{"formula": "Pd2Si (palladium silicide)", "sg": "P-62m", "case": "fluorine trapped by the palladium vacancy, energetically most favorable Pd site", "xc": "r2SCAN", "remark": "not checked against measurements", "log10 of the vacancies per host atom needed to trap half of the F (100 °C)": -13.1, "log10 of the vacancies per host atom needed to trap half of the F (400 °C)": -7.7, "log10 of the vacancies per host atom needed to trap half of the F (800 °C)": -5.2}
{"formula": "ScAl", "sg": "Pm-3m", "case": "F trapped at a vacancy of Sc", "xc": "r2SCAN", "remark": "not checked against measurements", "log10 of the vacancies per host atom needed to trap half of the F (100 °C)": -5.4, "log10 of the vacancies per host atom needed to trap half of the F (400 °C)": -3.3, "log10 of the vacancies per host atom needed to trap half of the F (800 °C)": -2.3}